DFT results

Task: estimate the detailed balance with unit sticking on rev-vdW-DF2 result for CH3CCH* on Si-terminated PtSi(011) (setting with b < a < c) (remark: this method missed its lab check on binding energies).
Answer: log10 of the rate constant for desorption in s⁻¹ at 200 °C -5.7, log10 of the rate constant for desorption in s⁻¹ at 300 °C -1.7 and log10 of the rate constant for desorption in s⁻¹ at 400 °C 1.0

Task: estimate the detailed balance with unit sticking on RPBE//rev-vdW-DF2 result for a CH3 adsorbate on γ-phase TiAl(110) with Al termination (remark: the same calculation in rev-vdW-DF2 missed its lab check on binding energies).
Answer: log10 of the rate constant for desorption in s⁻¹ at 200 °C -0.3, log10 of the rate constant for desorption in s⁻¹ at 300 °C 2.3 and log10 of the rate constant for desorption in s⁻¹ at 400 °C 4.2